Calculated properties

RPBE-D3//r2SCAN+rVV10 run on CH3 on OH/H-terminated Si(100)-(2×1), one of each per dimer, with the OH groups all on one side of the dimer row, coverage 0.85 per nm², reacted: CH4 (with H from the surface, unbound) (remark: not checked against measurements; other products may be lower) finished: reactive chemisorption energy, gas-phase reference (negative = exothermic) = -1.49 eV
r2SCAN+rVV10 run on Ge(OEt)4 adsorbed on bare Cu(111), coverage 0.67 per nm², reacted: split into GeC6H15O3 (on Cu) and C2H5O (on Cu), 1 Ge-O bond opened (remark: this method missed its lab check; other products may be lower) finished: reactive chemisorption energy, gas-phase reference (negative = exothermic) = -2.41 eV
r2SCAN+rVV10 run on adsorbed WCl5 on a bare monoclinic ZrO2 (-111) surface, coverage 0.75 per nm², reacted: split into WCl4 (on O and Zr) and Cl (on Zr), 1 W-Cl bond opened (remark: not checked against measurements; other products may be lower) finished: reactive chemisorption energy, gas-phase reference (negative = exothermic) = -3.97 eV
HSE06-D3//r2SCAN+rVV10 run on SiH2Cl2 adsorbed on hydroxylated hexagonal La2O3(0001), with 10.0 OH per nm², coverage 0.83 per nm², reacted: split into SiH2 (on O) and 2 × Cl (on La), 2 Si-Cl bonds opened (remark: not checked against measurements; one of several forms of this termination; the surface is metastable, as it has a lower form; other products may be lower) finished: reactive chemisorption energy, gas-phase reference (negative = exothermic) = -3.62 eV